{"formula": "D019 Ti₃In", "xc": "vdW-DF-cx", "density of states N(E) averaged over approximately EF ± 0.2 eV [states/eV per atom]": 0.954}
{"formula": "Sr₃CaO₄", "sg": "Pm-3m, no. 221", "xc": "mBEEF", "volume per atom [Å^3/atom]": 16.8}
{"formula": "CdHg₃ZnS₅", "sg": "R3m, no. 160", "xc": "PET-OMat-S (machine-learned potential)", "compression modulus [GPa]": 53}
{"formula": "K₄Li₄TeSe₃", "sg": "Pm, no. 6", "xc": "PET-OMAD-S (machine-learned potential)", "enthalpy of formation [eV/atom]": -1.14}